[DFT (PBE)] wurtzite ZnO [P63mc, No. 186]: computed minimum vertical band gap = 0.744 eV [observed: band gap 3.37 eV (wurtzite, bulk)]
[HSE06@PBE] 2H-WS2 [P63/mmc, No. 194], 2D sheet, 5 layers: computed minimum vertical band gap = 2.344 eV [observed: bulk WS2 (P63/mmc): smallest direct gap 2.0 eV (300 K, A exciton transition energy, exciton binding not added)]
[DFT-LDA] GeSi11 [P3m1]: lattice constant a = 3.818 Å, c-axis lattice parameter = 18.94 Å
[AM05] rhombohedral NaCrSe2 [R-3m, No. 166]: largest on-site spin moment = 3.045 μ_B [observed: ordered moment 2.36 μB (for Cr, powder neutron diffraction)]
[WC] WZ AlAs, (10-10) surface, 10.4 Å film: valence band maximum below the vacuum level = 5.37 eV [observed: AlAs (F-43m): ionisation energy 6 eV]
[HSEsol] α-quartz SiO2, (0001) surface, 9.1 Å film: computed E_gap = 5.31 eV [observed: bulk SiO2 (quartz, P3121): band gap 9.0 eV (approximate)]
[DFT-LDA] Si5C3, sheet: average two-dimensional elastic modulus E_2D = 127.3 N/m
[rev-vdW-DF2] hexagonal MoTaS4 [P-6m2, No. 187], H_i×, 24-atom cell, from the pure elements: formation energy = -0.44 eV
[DFT (PBEsol)] alpha-cristobalite GeO2 [P41212, No. 92], (001) surface, 7.3 Å film: valence band maximum below the vacuum level = 8.13 eV
[DFT (r2SCAN)] tetragonal Li2SrGeS4 [I-42m, No. 121]: bulk elastic modulus = 45 GPa
[DFT (r2SCAN)] orthorhombic Sn4SiGe5 [Imm2, No. 44], Sb_Sn (site 2 of 4), 25% Sb: lattice constant a = 4.338 Å, b lattice parameter = 4.325 Å, c-axis lattice parameter = 29.49 Å, doped-site bond distance d_avg, averaged over the 4 nearest neighbours = 2.652 Å, volumetric strain based on volume per atom = 1.514 %
[DFT-LDA] orthorhombic ZrSnGeSiO8 [Imm2, No. 44]: direction-averaged hole mass m_h (harmonic mean) = 1.564 m0
[revPBE+D3(BJ)] tetragonal CdHgS2 [P-4m2, No. 115], Zn_Cd, 1 in 8 (remark: doubtful: it includes the strain energy of another functional's geometry): ΔE_sub = -0.33 eV
[DFT (PBE)] trigonal In2GaAl3N6 [P3m1, No. 156], Vac_In× (site 2 of 2), 36-atom cell: M_tot per cell = 3.002 μ_B, largest on-site spin moment = 0.498 μ_B
[rev-vdW-DF2] hexagonal W3MoSe8 [P-6m2, No. 187], Se_W× (site 2 of 2), 36-atom cell, from the pure elements: formation energy = 4.60 eV
[DFT (r2SCAN)] A15 Nb3Al [Pm-3n, No. 223]: lattice constant a = 5.180 Å, mass density = 7.305 g/cm³, average nearest-neighbour interatomic distance = 2.666 Å, average distance between Al and its 12 nearest neighbours = 2.896 Å [observed: a = 5.184 Å (Cr3Si type), density 7.3 g/cm³ (A15)]
[DFT-LDA] Janus PtSSe [P3m1], sheet, 3 layers (remark: doubtful: so small a gap may close between the k-points): computed E_gap = 0.02 eV
[DFT (PBE)] tetragonal Mg4SiGe [P4/mmm, No. 123], (101) surface, 14.5 Å film: electron affinity = 2.93 eV
[PET-MAD-S 1.6 (machine-learned potential)] MgTiB4 [P6/mmm], (11-20) surface, 9.0 Å film: surface energy σ = 3.24 J/m2
[DFT (PBE)] monoclinic FeCoNi [P2/m, No. 10]: average volume per atom = 11.2 Å³/atom
[HSE06@PBE] monoclinic Ge2SeTe [Cm, No. 8], (010) surface, 6.1 Å film: valence band maximum below the vacuum level = 5.31 eV
[DFT (PBEsol)] trigonal Si3Ge2Sn [P3m1, No. 156]: lattice constant a = 4.027 Å, c-axis lattice parameter = 19.78 Å
[DFT (PBE)] orthorhombic TiMo3CN [Imm2, No. 44], (010) surface, 4.2 Å film: electronic density of states near the Fermi level (within about 0.2 eV) = 0.659 states/eV per atom
[DFT (PBE)] WMoS3Se [P3m1], Sb substituting for Mo, 1 in 4 (remark: doubtful: it includes the strain energy of another functional's geometry): ΔE_sub = 5.71 eV
[DFT (r2SCAN)] trigonal Cd5ZnS6 [P3m1, No. 156]: lattice constant a = 4.095 Å, c-axis lattice parameter = 20.17 Å
[HSE06@PBE] monoclinic Sn2GeN4 [P21/m, No. 11]: computed E_gap = 1.82 eV
[DFT (PBE)] orthorhombic Hf3Nb5C5N3 [Amm2, No. 38] (remark: doubtful: the cell and its end members may not have kept one structure): E_mix (ref. Hf3Nb5N8 and Hf3Nb5C8, both Amm2) = -35.32 meV/atom
[hybrid DFT (HSE06)] Sc2GaN3 [P-3m1], Al substituting for Ga, 1 in 4: computed largest gap near E_F = 1.765 eV, computed highest occupied to lowest unoccupied eigenvalue gap = 1.765 eV
[DFT (PBEsol)] cubic BaSrMgTeO6 [F-43m, No. 216], N_O, 16.7% N: lattice constant a = 8.066 Å, doped-site bond distance d_avg, averaged over the 2 nearest neighbours = 2.050 Å, volumetric strain based on volume per atom = 1.917 %
[SevenNet-l3i5 (machine-learned potential)] monoclinic Zn4SSeTe2 [Cm, No. 8]: lowest ω_opt(Γ) (< 0 if imaginary) = 43.95 cm-1
[PBEsol0] monoclinic HfTiO4 [P2/c, No. 13], (001) surface, 5.1 Å film: computed E_gap = 5.20 eV [observed: HfTiO4 (orthorhombic, Pbcn): optical gap 3.42 eV (film, as deposited, indirect allowed transition, XPS Hf:Ti 0.48:0.52, optical absorption)]
[revPBE] tetragonal Pt5InP [P4/mmm, No. 123], Ge_P, 1 in 4 (remark: doubtful: it includes the strain energy of another functional's geometry): ΔE_sub = 0.36 eV